{"formula": "RuSi", "sg": "Pm3̄m, #221", "case": "vacancy-assisted Ir migration, substituting for Ru, as a complex with a vacant Ru site", "xc": "RPBE on r2SCAN geometries", "remark": "the same calculation in r2SCAN missed its lab check; an upper bound", "activation energy for diffusion with a frozen-in vacancy concentration [eV]": 3.50}
{"formula": "6L MoS₂ (AbA/CaC/AbA/BcB/CaC/AbA)", "case": "stacking notation starts at the bottom, capitals mark anions", "xc": "optB86b-vdW", "remark": "not checked against measurements", "energy of the valence band top measured from the vacuum level above [eV]": -5.590, "CBM energy referenced to the top-surface vacuum level [eV]": -4.700}
{"formula": "GaN", "case": "N–B defect pair (Nᵢ–B_Ga), charge +1, Cs symmetry, local vibrational mode: the 5th highest of 8, in a phonon gap", "xc": "r²SCAN", "remark": "its lab check passed, but had no case like this", "harmonic vibrational frequency [cm^-1]": 478, "harmonic vibrational frequency with the defect's ¹⁴N replaced by ¹⁵N [cm^-1]": 475, "harmonic local-mode frequency with boron-10 substituted for the defect's boron-11 atom [cm^-1]": 480}
{"formula": "θ-CuAl₂ (112)[11̄0] STGB with interstitial F", "case": "areal solute density 1.21 atoms/nm²", "xc": "GGA-PBEsol", "remark": "not checked against measurements; may include another fault beside the boundary; a lower structure may exist", "minimum E_seg with respect to an equivalent bulk CuAl₂ site (negative if bound) [eV]": -0.27}
{"formula": "Si", "case": "Li–Au defect pair (Liᵢ–Au_Si), charge -1, spin 1/2, about C1 symmetry, nucleus: Si with 3 Si at 2.32 to 2.36 Å, 1 Au at 2.41 Å and 1 Li at 2.69 Å, 3.81 Å from the atom with the most spin", "xc": "r2SCAN on HSE06 geometries", "remark": "rough, as it's sensitive to the k-mesh; the isotropic part lacks core polarization", "²⁹Si isotropic hf coupling (Axx + Ayy + Azz)/3 [MHz]": -26.4, "²⁹Si dipolar hyperfine coupling T (A∥ = a_iso + 2T) [MHz]": -7.23}
{"formula": "bare bixbyite In2O3(111)", "case": "surface O atom (bonded to 3 In, and to Hf of the adsorbate; 0.3 Å below the adsorbate-free surface's top heavy atom) beside intact adsorbed Hf(NEtMe)4, coverage 0.56 per nm²", "xc": "PBEsol ΔSCF on r2SCAN+rVV10 geometries", "remark": "its lab check passed, but had no case like this", "O 1s BE (vs. E_vac of the adsorbate-free surface, one-point calibration to experiment) [eV]": 535.29, "binding energy offset of the oxygen 1s photoemission peak from the substrate's own peak [eV]": 0.18}
{"formula": "InGaZnO4", "sg": "P2/m", "case": "W on In's site, Ga and Zn ordered in rows, charge +2, spin 1/2, on the In site with 6 O at a mean 2.19 Å, about Ci symmetry, nucleus: In with 6 O at 2.13 to 2.30 Å, 3.34 Å from the atom with the most spin, mean of 2 alike", "xc": "DD-PBE0 on HSE06 geometries", "remark": "sensitive to the k-mesh; the isotropic part lacks core polarization", "¹¹⁵In isotropic hyperfine constant [MHz]": 39.0, "¹¹⁵In dipolar hyperfine coupling T (A∥ = A_iso + 2T) [MHz]": 0.64}
{"formula": "decomposition of surface-bound SiH₂I₂ to surface-bound SiH₂I and I on Si-terminated MnP-type RhSi(011) (b < a < c) bearing a Cl precoverage of 8.8 per nm²", "case": "A = 1.58 nm²", "xc": "rev-vdW-DF2", "remark": "not checked against measurements", "surface reaction energy ΔE, each adsorbate in its own cell [eV]": -0.95}
{"formula": "rhombohedral YOF", "sg": "R-3m", "case": "Pt on Y's site, with the pure elements as reservoirs", "xc": "r2SCAN with HSE06 band edges", "remark": "not checked against measurements", "formation energy ΔEf with the Fermi level at the center of the bandgap [eV]": 9.93, "favored charge state for the Fermi level at the gap center [e]": -1}
{"formula": "(0001)-oriented beta-Si₃N₄ with surface concentrations of 6.0 NH₂/nm2 and 6.0 NH/nm2", "case": "reaction Ga-N-H* + Ti(NMe2)4 → Ga-N-Ti(NMe2)3* + HNMe2 (next cycle's ligand exchange; following N-H* + GaMe3 → N-GaMe2* + CH4 and then N-GaMe2* + NH3 → N-GaMe(NH2)* + CH4 and then N-GaMe(NH2)* + NH3 → N-Ga(NH2)2* + CH4; the grafted Ga is bonded to one N and one NH2 of the surface), simulation cell of area 1.50 nm²", "xc": "HSE06-D3(BJ)//r2SCAN+rVV10", "calculated E_LUMO − E_HOMO of the thin slab before the step (surface states counted) [eV]": 4.24, "position of the slab's highest filled level on the vacuum scale prior to the reaction step [eV]": -5.11, "E_LUMO − E_vac of the slab before reaction [eV]": -0.86, "calculated HOMO–LUMO gap of the thin slab at the TS (including surface states) [eV]": 3.40, "calculated thin-slab Eg including surface states after reaction and desorption of any gaseous byproduct [eV]": 3.85, "top of the slab's occupied states referenced to vacuum after the step once any gaseous product has left [eV]": -5.10}
{"formula": "amorphous In-Ga-Zn oxide (In:Ga:Zn = 1:1:2)", "case": "In atom (bonded to 4 O and 1 H; to 5 O without the defect; 2.21 Å from the defect) at an O vacancy holding two H (charge +2; as one H on metal and a hydroxyl; the missing O was bonded to 1 In, 1 Ga and 2 Zn; nearest metals Zn at 2.0 Å, Zn at 2.0 Å, In at 2.2 Å, Ga at 2.4 Å and Zn at 3.4 Å)", "xc": "HSE06 on r2SCAN geometries", "remark": "such values missed their lab check, which had only other elements; a learned potential made the glass", "indium-115 quadrupolar coupling C_Q [MHz]": 249}
{"formula": "OH⁻-induced Ge–Ge cleavage of Ge(GeH₃)₂F-GeH₃ in water (cluster model for Ge)", "case": "3 added explicit waters, c(etchant) = 1 mol/L, along the associative path", "xc": "r2SCAN-D4/SMD//B3LYP-D4", "remark": "this method missed its lab check; ωB97M-V's barriers for Ge and SiGe are far above those from measured etch rates", "Gibbs energy of activation at 25 °C taken as the largest increase from the reactants or any preceding minimum [kJ/mol]": 76.1, "log10 of the reaction rate per bond in 1/s from the Eyring equation at 25 °C with 1 M etchant": -0.5}
{"formula": "hexagonal La₂O₃", "sg": "P3̄m1, #164", "case": "La-site Ge, μ_tot(q = -1) = 0 μB, μ_tot(q = -2) = 1 μB", "xc": "DD-r2SCAN", "remark": "one charge is never the lowest (negative U); one vibration describes it poorly; from an extrapolated curve; such values missed their lab check", "Huang–Rhys S of the final charge state -2 after a vertical transition at the geometry of charge state -1": 100}
{"formula": "alpha-Al₂O₃", "case": "La–Cl defect pair (La_Al–Cl_O), most favourable atomic arrangement for each defect charge", "xc": "r²SCAN", "remark": "not checked against measurements", "lowest principal elastic dipole moment at charge +1 and EF = Ev (positive sign: defect expands the lattice) [eV]": 36.6, "P2 (principal elastic dipole components ordered P1 ≤ P2 ≤ P3, positive = expansive), q = +1, EF = E_VBM [eV]": 49.1, "P_max(q = +1, EF = E_VBM), largest eigenvalue of the elastic dipole tensor (positive = expansion) [eV]": 54.4}
{"formula": "Ga in place of one Si atom in the top plane of the Mo/Si-terminated tetragonal MoSi2(110) surface", "xc": "rev-vdW-DF2", "Δz of Ga from the topmost clean-surface atoms (positive outward) [Å]": 0.21, "off-site relaxation distance of gallium [Å]": 0.21, "Ga–Si NN distance [Å]": 2.56, "Ga–Mo NN distance [Å]": 2.70, "AIM atomic charge q_Ga [e]": 0.10, "largest atomic displacement in the host lattice [Å]": 0.07}
{"formula": "F/AlN(0001) at θ = 0.75 F per surface Al", "case": "Br atom (bonded to H, and to Al of the surface; donating an H bond to F) of intact adsorbed HBr, at a coverage of 1.00/nm²", "xc": "HSE06 ΔSCF on r2SCAN+rVV10 geometries", "remark": "not checked against measurements; the slab has an unscreened polarization field; at best metastable, as a reacted form is lower; a bond of the surface opens", "chemical shift ΔEb of the bromine 3d5/2 binding energy relative to bromine bonded to hydrogen in HBr vapour [eV]": -0.46}
{"formula": "α-AlF3(01-12) at its sixfold site", "case": "reaction Al* + 3 F* + 2 THF(g) → Al vacancy + AlF3(THF)2(g) at a top Al atom (originally bonded to 6 F), 1.92 nm² cell", "xc": "rev-vdW-DF2//r2SCAN+rVV10", "remark": "not checked against measurements", "overall reaction energy per atom removed [eV]": 2.55}
{"formula": "baddeleyite (ZrO₂)", "case": "Ti–C defect pair (Ti_Zr–C_O), charge -1, spin 1/2, on the O site with 4 Zr at a mean 2.21 Å, about C1 symmetry, nucleus: O with 3 Zr at 2.10 to 2.23 Å and 1 Ti at 2.42 Å, 2.66 Å from the atom with the most spin", "xc": "HSE", "remark": "this charge is never the stable one", "spin-up minus spin-down p occupation in the atom's PAW sphere [electrons]": 0.018}
{"formula": "Zn transport along the coincidence interface of Rh(111) with SiO₂(0001) (α-quartz, O-terminated)", "case": "13:4 lattice match, 13.9° rotation, strains of -1.5% and -1.5% in SiO₂", "xc": "RPBE", "remark": "the same calculation in r2SCAN missed its lab check; an idealized interface", "activation energy Q for diffusion parallel to [1̄01], incl. any defect formation [eV]": 1.76, "activation energy Q for diffusion parallel to [12̄1], incl. any defect formation [eV]": 1.76, "change in diffusion activation energy from bulk to boundary (direction of lowest activation energy) [eV]": -1.49, "activation enthalpy of s·δ·Dgb relative to volume diffusion, lowest-energy direction [eV]": -2.42}
{"formula": "tetragonal (P42/nmc) HfO2 with La on 6.25% of the cation sites and compensating vacancies on 1.56% of the O sites, with the dopants filling adjacent cation planes in turn, normal to the polar phase's b axis", "case": "stress-free, Hf30La2O63 cell", "xc": "GGA-PBEsol", "remark": "not checked against measurements; the tetragonal cell is distorted, and is tetragonal only on average", "average ion-clamped dielectric constant ε∞": 5.13}
{"formula": "dangling bond on an As atom bonded to two Ga and one As, near the interface of Al₂O₃ deposited on the As-terminated GaAs(001) surface", "case": "1.2 Å into the GaAs from interface 1, the upper As-terminated (001) face of GaAs against Al2O3, total charge 0, reaction: among the atoms of As• + HCl, a step that breaks Cl-H and forms As-H", "xc": "LC-ωPBE", "remark": "one path at one site in one model; a more direct path may be much lower; not checked against measurements", "energy of the transition state relative to the neutral passivated site alone and a free H atom [eV]": -0.97}
{"formula": "non-crystalline In-Zn oxide of metal composition In:Zn = 5:1", "case": "In atom (bonded to 6 O; 3.77 Å from the defect) at an O vacancy holding one H (charge +1; as H on metal; the missing O was bonded to 4 In; nearest metals In at 2.1 Å, In at 2.2 Å, In at 2.2 Å, In at 2.4 Å and In at 3.8 Å)", "xc": "LAK on r2SCAN geometries", "remark": "such values missed their lab check, which had only other elements; a learned potential made the glass; includes a lasting rearrangement of the glass", "indium-115 quadrupolar coupling C_Q [MHz]": 138}
{"formula": "zinc-blende-type AlN alloyed with Zn and Ge at cation fractions of 16.7% and 16.7%, respectively", "case": "stress-free, Al₃₂Zn₈Ge₈N₄₈ SQS supercell, one configuration", "xc": "r2SCAN+rVV10", "Al effective coordination number": 3.9, "mean bond length around Al [Å]": 1.886, "Ge effective coordination number": 4.0, "mean bond length around Ge [Å]": 1.873, "Zn effective coordination number": 3.9, "mean bond length around Zn [Å]": 2.013}
{"formula": "C", "sg": "Fd-3m", "case": "Al on C's site next to Be on C's site, charge 0, spin 1/2, about Cs symmetry, nucleus: C with 4 C at 1.53 to 1.54 Å, 2.41 Å from the atom with the most spin, mean of 2 alike", "xc": "HSE", "A_iso(¹³C) [MHz]": 18.3, "dipolar part of the ¹³C hyperfine interaction, (A∥ − A_iso)/2 [MHz]": 5.09, "Voronoi spin population of the atom [electrons]": 0.035, "s-orbital spin population in the atom's PAW sphere [electrons]": 0.003, "spin-up minus spin-down p occupation in the atom's PAW sphere [electrons]": 0.025}
{"formula": "gaseous GeCl3(OH)", "case": "name: trichloro(hydroxy)germane", "xc": "G0W0@ωB97X-D3(BJ)//ωB97X-D3(BJ)", "binding energy of the occupied level numbered 1 from the HOMO, degenerate sets counted once [eV]": 12.3, "binding energy of the occupied level numbered 2 from the HOMO, degenerate sets counted once [eV]": 12.3, "binding energy of the occupied level numbered 3 from the HOMO, degenerate sets counted once [eV]": 12.7, "binding energy of the occupied level numbered 4 from the HOMO, degenerate sets counted once [eV]": 12.9, "binding energy of the occupied level numbered 5 from the HOMO, degenerate sets counted once [eV]": 13.1, "binding energy of the occupied level numbered 6 from the HOMO, degenerate sets counted once [eV]": 14.1}
{"formula": "(101) surface of α-cristobalite SiO₂ with 4.9 Q³ silanols/nm²", "case": "band of the antisymmetric Si-O stretch of O bonded to two Si (one mode per cell) at the reacting site after the step O-H* + SiMe3(NC4H8) → O-SiMe2(NC4H8)* + CH4, simulation cell of 1.6 nm²", "xc": "rev-vdW-DF2", "remark": "the product may have lower forms", "average length of the stretching bonds [Å]": 1.633}
{"formula": "In6 cluster on Ag(111)", "case": "putative global minimum, unreacted with the surface", "xc": "GGA-PBEsol", "remark": "the same calculation in r2SCAN+rVV10 missed its lab check; a larger cell may hold a lower, longer shape", "cluster binding energy per atom vs. separated adatoms on the surface (positive = bound) [eV]": 0.32, "reaction energy for cluster(N) → cluster(N−1) + isolated adatom, all adsorbed [eV]": 0.49, "E_bind per atom, free-atom reference (positive = stable) [eV]": 2.83, "energy cost of dividing into two surface-bound clusters with 4 and 2 atoms [eV]": 0.78, "energy cost of dividing into two surface-bound clusters with 3 and 3 atoms [eV]": 0.86}
{"formula": "a-In–Ga–Zn–O with cation ratio In:Ga:Zn = 2:3:1", "case": "O atom (bonded to 2 In and 1 Ga; 2.82 Å from the defect) at an O vacancy (charge +2; the missing O was bonded to 1 In and 2 Ga; nearest metals Ga at 2.2 Å, In at 2.2 Å, Ga at 2.8 Å, Zn at 3.0 Å and In at 3.1 Å)", "xc": "HSE06 on r2SCAN geometries", "remark": "such values missed their lab check; a learned potential made the glass", "¹⁷O C_Q [MHz]": 6.01}
{"formula": "isolated slab with 6 metal-atom layers built from bulk ferroelectric Pca21 ZrO₂ in the (100) orientation", "case": "polar c axis, 1×2 surface cell (51 Å²), unpassivated, 1 Be_Zr + 1 V_O per cell, Be in the surface cation layer", "xc": "one-shot HSE06 on r2SCAN+rVV10 orbitals and geometries", "remark": "not checked against measurements; the k-mesh can miss a band edge", "ionization energy of the surface near the dopants [eV]": 8.20, "ionization energy at the surface far from the dopants [eV]": 8.12, "electron affinity of the surface near the dopants [eV]": 3.20, "EEA at the face opposite the dopant side [eV]": 3.12, "calculated bandgap energy (counting any surface states) [eV]": 5.0}
{"formula": "reaction (Cp)* → cyclo[CCHCHCHCH]* + H* on Si-terminated NiSi2(111) precovered with 5.2 CH3 per nm²", "case": "A = 1.15 nm²", "xc": "rev-vdW-DF2", "remark": "not checked against measurements", "surface reaction energy ΔE, each adsorbate in its own cell [eV]": 0.02}
{"formula": "pristine Ta(110) surface", "case": "reaction CoCp(CO)2 → Co(C5H5)(CO)* + CO* (dissociative adsorption), surface supercell of 1.23 nm²", "xc": "transition-state theory on rev-vdW-DF2//r2SCAN+rVV10", "remark": "r2SCAN+rVV10 missed its lab check on barriers; a structure isn't fully relaxed", "log10 k (s⁻¹) for barrier crossing from the adsorbed state, 100 °C": 8.0, "log10 k (s⁻¹) for barrier crossing from the adsorbed state, 200 °C": 9.1, "log10 k (s⁻¹) for barrier crossing from the adsorbed state, 300 °C": 9.8, "log10 k (s⁻¹) for barrier crossing from the adsorbed state, 400 °C": 10.3}
{"formula": "amorphous Ga-Zn oxide (Ga:Zn = 2:1)", "case": "O atom (bonded to 2 Ga and 1 Zn at 1.83 to 1.99 Å) (the higher in coupling of 2 such), defect-free, quenched sample 4", "xc": "HSE06 on r2SCAN geometries", "remark": "such values missed their lab check; a learned potential made the glass", "¹⁷O C_Q [MHz]": 5.74}